Within r²SCAN with HSE06's shift, As50Te30Se20 glass (remark: a learned potential made the glass; this method failed a lab check: Tauc gap, between like materials) is found to have a calculated Tauc band gap of 0.907 eV.
Within r²SCAN with HSE06's shift, Si0.48Al0.36Zr0.16O0.73N0.73 glass (remark: a learned potential made the glass) is found to have a calculated Tauc band gap of 3.69 eV and a refractive index at 633 nm of 1.973.
Ge17Sb50Se33 glass (at.%) was studied in r²SCAN with HSE06's shift (remark: a learned potential made the glass; this method failed a lab check: Tauc gap, between like materials), where its calculated Tauc band gap equals 0.446 eV.
Within r²SCAN with HSE06's shift, ZnO–GeO2–WO3–Al2O3 glass (53.6 mol% ZnO, 30.9 mol% GeO2, 12.4 mol% WO3, 3.1 mol% Al2O3) (remark: a learned potential made the glass) is found to have a calculated Tauc band gap of 3.85 eV and a refractive index at 633 nm of 1.896.
HfO2–Al2O3–TiO2 glass (61.4 mol% HfO2, 20.5 mol% Al2O3, 18.1 mol% TiO2) was studied in r²SCAN with HSE06's shift (remark: a learned potential made the glass), where its calculated Tauc band gap equals 4.34 eV and its refractive index at 633 nm equals 2.024.
Within r²SCAN with HSE06's shift, Al2O3–Y2O3–SiO2 glass (46.7 mol% Al2O3, 20 mol% Y2O3, 33.3 mol% SiO2) (remark: a learned potential made the glass) is found to have a calculated Tauc band gap of 5.99 eV and a refractive index at 633 nm of 1.710.
SiO2–B2O3–P2O5 glass (66.7 mol% SiO2, 20 mol% B2O3, 13.3 mol% P2O5) was studied in r²SCAN with HSE06's shift (remark: a learned potential made the glass), where its calculated Tauc band gap equals 7.65 eV and its refractive index at 633 nm equals 1.497.
Within r²SCAN with HSE06's shift, Si25Sb15Se60 glass (at.%) (remark: a learned potential made the glass; this method failed a lab check: Tauc gap, between like materials) is found to have a calculated Tauc band gap of 1.79 eV.
Ge25Te55S20 glass (at.%) was studied in r²SCAN with HSE06's shift (remark: a learned potential made the glass; this method failed a lab check: Tauc gap, between like materials), where its calculated Tauc band gap equals 0.762 eV.
Within r²SCAN with HSE06's shift, TiO2-TeO2 glass (molar ratio 87:13) (remark: a learned potential made the glass) is found to have a calculated Tauc band gap of 3.77 eV and a refractive index at 633 nm of 2.418.
Hf0.85Zr0.15O0.8N0.8 glass was studied in r²SCAN with HSE06's shift (remark: a learned potential made the glass), where its calculated Tauc band gap equals 3.11 eV and its refractive index at 633 nm equals 2.511.
amorphous Al43B29Zr19Si9 oxide was studied in r²SCAN with HSE06's shift (remark: a learned potential made the glass), where its calculated Tauc band gap equals 5.65 eV and its refractive index at 633 nm equals 1.713.
ZnO–GeO2–WO3 glass (71 mol% ZnO, 15 mol% GeO2, 14 mol% WO3) was studied in r²SCAN with HSE06's shift (remark: a learned potential made the glass), where its calculated Tauc band gap equals 3.47 eV and its refractive index at 633 nm equals 1.969.
Ge47Sb23Se30 glass (at.%) was studied in r²SCAN with HSE06's shift (remark: a learned potential made the glass; this method failed a lab check: Tauc gap, between like materials), where its calculated Tauc band gap equals 0.312 eV.
Within r²SCAN with HSE06's shift, amorphous Zr50Ti45Ba5 oxide (remark: a learned potential made the glass) is found to have a calculated Tauc band gap of 4.28 eV and a refractive index at 633 nm of 2.243.
Within r²SCAN with HSE06's shift, SiO1.5N0.33 glass (remark: a learned potential made the glass) is found to have a calculated Tauc band gap of 6.03 eV and a refractive index at 633 nm of 1.572.